Mo$_{3}$Cr$_{5}$ (space group No. 123) | HSE06 | lowest q = 0 optical phonon frequency ν$_{opt}$ (minus sign if imaginary) 55.41 cm-1
ScCuOSe (space group No. 129) | r2SCAN | enthalpy of formation -2.04 eV atom⁻¹
TiNi$_{6}$Si$_{4}$ (space group No. 187) | r²SCAN+rVV10 | DOS near E$_{F}$ (about ±0.4 eV) 0.501 states/eV per atom
W5MoSi2 (space group P-4m2), on the lattice of V5MoSi2 | HSE12s+SOC | computed energy gap 0.00 eV